Calculated properties

crystal	system	theory	remark	result
Si(100)-(2×1), with one H on each dimer atom	etch step (*Si)2(*SiH)Si• + Cl2(g) → (*Si)2(*SiH)SiCl + Cl(g) (the dangling bond taking Cl from Cl2), 1.18 nm² cell	r2SCAN+rVV10	not checked against measurements; without the halogen atom's spin-orbit coupling	E_ads = E(surface + reactant) − E(surface) − E(reactant) -0.30 eV
CH3OH on Rh(100)	-	optB88-vdW//rev-vdW-DF2	the same calculation in rev-vdW-DF2 missed its lab check	ΔE_ads (negative for stable adsorption) -0.71 eV; ΔEf (vs. CH4(g), H2O(g), H2(g)) 0.44 eV
addition channel of the gas-phase RuO4 + H2S reaction leading to RuO3(OH)(SH)	-	ωB97X-D3(BJ)	a species has a lower, rearranged form; a ground state's spin is unsure	entropy change of the reaction at 298 K and 1 bar -130.9 J/(mol K); ΔZPE_rxn 14.8 kJ mol⁻¹
rutile O2Sn	Sc_Sn center, charge +1, spin 1, about C2v symmetry, nucleus: Sc with 6 O at 2.01 to 2.27 Å, part of the defect, 2.27 Å from the atom with the most spin	PBEsol on HSE06 geometries	transition-metal guests' couplings missed their lab check; not a gapped ground state in this method	isotropic ⁴⁵Sc hyperfine coupling constant A_iso -6.81 MHz; ⁴⁵Sc dipolar hyperfine coupling constant T (A∥ = a_iso + 2T) -0.11 MHz